| Crystal | Space group | Case | Theory | Remark | Electron effective mass [m_e] | observed |
|---|---|---|---|---|---|---|
| tetragonal BrLaO | P4/nmm, no. 129 | constrained to the YOBr lattice | r²SCAN+D3(BJ) | - | 0.65 | - |
| Lu3Cu3SeS5 | P31m | - | HSE | - | 0.76 | - |
| calcite-type InBO3 | R-3c | +2% uniaxial strain along [1-100] | LDA | - | 0.44 | - |
| BiNS2F6 | Cmmm | - | HSE06+D3 | doubtful | 1.22 | - |
| tetragonal lanthanum bismuth aluminum oxide (LaBiAl2O6) | P4/mmm, no. 123 | - | GGA-PBEsol | - | 0.41 | - |
| tetragonal CSe2 | P42/mnm, no. 136 | - | HSE | doubtful | 1.06 | - |
| monoclinic CH7N7O4 | Pc, no. 7 | - | r²SCAN | doubtful | 6.61 | - |
| monoclinic indium gallium aluminum phosphide (In3Ga2AlP6) | Pm, no. 6 | +4.5% [010]/[100] shear strain | GGA-PBEsol | - | 0.10 | - |
| cubic intermetallic LiHfIrSn | F-43m, no. 216 | - | HSE | - | 4.96 | - |
| monoclinic CdCs4H2Sb2Zn | Pm, no. 6 | +1% uniaxial deformation along [001], cell otherwise fixed | GGA-PBEsol | - | 0.39 | - |
| trigonal BiBr6CsGe | P312, no. 149 | - | GGA-PBEsol | - | 0.62 | - |
| rhombohedral yttrium tungsten sulfide (Y6WS12) | R-3, no. 148 | (0001) biaxial strain, ε = -1.6% | r²SCAN | - | 0.82 | - |
| orthorhombic Lu5N3O3 | Pmm2, no. 25 | - | r²SCAN | - | 0.42 | - |
| triclinic manganese tin fluoride (MnSnF6) | P-1, no. 2 | - | HSEsol | - | 0.59 | - |
| orthorhombic magnesium nickel oxide (Mg3NiO4) | Cmmm, no. 65 | - | HSE | doubtful | 1.76 | - |
| orthorhombic silver sodium manganese telluride (AgNaMnTe2) | F222, no. 22 | - | GGA-PBEsol | doubtful | 1.90 | - |
| monoclinic C6H4Br2O2Se | Pc, no. 7 | under 1.5 GPa pressure | HSE06+D3(BJ) | - | 1.06 | - |
| triclinic C8H12N4 | P-1, no. 2 | ε_[001] = -2.4%, uniaxial | r²SCAN+D3(BJ) | - | 3.31 | - |
| chalcopyrite As2SiZn | - | +3.6% uniaxial deformation along [001], cell otherwise fixed | HSE | - | 0.09 | - |
| rhombohedral nickel oxide (NiO) | R-3m, no. 166 | - | PBEsol+SOC | doubtful | 0.90 | - |
| KTP-type O5PRbTi | - | under 5 GPa pressure | r²SCAN | doubtful | 2.17 | - |
| InGaS3 | P61 | -4.5% uniaxial strain along [0001], other dimensions held | r²SCAN | - | 0.25 | - |
| chalcopyrite CuGaS2 | I-42d, no. 122 | ε_[110] = -3%, uniaxial | GLLB-SC | - | 0.18 | unstrained CuGaS2 (I-42d): electron mass 0.13 m_e (phase-shift-difference) |
| CdB2O4 | I4/m | -1.2% uniaxial strain along [001] | HSE | - | 0.62 | - |